Within PET-MAD-S 1.6 (machine-learned potential), Pb2S2SeZn (P3m1) (remark: without LO-TO splitting) is found to have a maximum zone-center phonon frequency (no LO-TO splitting) of 253 1/cm.

Within PBEsol, AsIn4Sb3 (P-43m) (at the lattice parameters of Ga4AsSb3) (remark: without LO-TO splitting) is found to have a maximum zone-center phonon frequency (no LO-TO splitting) of 263 1/cm.

AlAsGa2P2 (I-4m2) was studied in PBEsol (remark: without LO-TO splitting), where its maximum zone-center phonon frequency (no LO-TO splitting) equals 430 1/cm.

MoRu (P4/mmm) was studied in RPBE (remark: without LO-TO splitting), where its maximum zone-center phonon frequency (no LO-TO splitting) equals 203 1/cm.